DD-r2SCAN gives Rh on Si's site in β-Si3N4 (P63/m) (net spin 0 μB at charge +1 and 1 μB at charge 0) (remark: such values missed their lab check) an emission width at 0 K (electron capture at charge +1) of 0.52 eV and an emission width at 0 K (hole capture at charge 0) of 0.51 eV.

r2SCAN predicts that Hg(Hf) in monoclinic HfO2 (M_tot = 1 μ_B at q = -1, M_tot = 0 μ_B at q = -2) (remark: such values missed their lab check) has an emission width at 0 K (electron capture at charge -1) of 0.47 eV.

HSE06 predicts that Ag(Si) in 4H-SiC (P63mc) (hexagonal Si site, spin moment 2 μB in charge state +1 and 3 μB in charge state 0) (remark: such values missed their lab check) has an emission width at 0 K (electron capture at charge +1) of 0.31 eV.

DD-r2SCAN gives Au(Ga) in wurtzite GaN (M_tot = 3 μ_B at q = +1, M_tot = 2 μ_B at q = 0) (remark: such values missed their lab check) an emission width at 0 K (electron capture at charge +1) of 0.30 eV and an emission width at 0 K (hole capture at charge 0) of 0.33 eV.

HSE06 predicts that Zn(Si) in diamond cubic Si (Fd-3m) (M_tot = 1 μ_B at q = -1, M_tot = 0 μ_B at q = -2) (remark: this level is far from its measurements; such values missed their lab check) has an emission width at 0 K (electron capture at charge -1) of 0.16 eV.

HISS gives Ni(Si) in zinc-blende Si0.5Ge0.5 (ordered compound, not a random alloy, M_tot(q = -1) = 1 μB, M_tot(q = -2) = 2 μB) (remark: the spin is unsure; such values missed their lab check) an emission width at 0 K (electron capture at charge -1) of 0.10 eV.

HISS predicts that Al(Si) in α-quartz SiO2 (P3221) (M_tot = 1 μ_B at q = 0, M_tot = 0 μ_B at q = -1) (remark: such values missed their lab check) has an emission width at 0 K (electron capture at charge 0) of 0.78 eV and an emission width at 0 K (hole capture at charge -1) of 0.52 eV.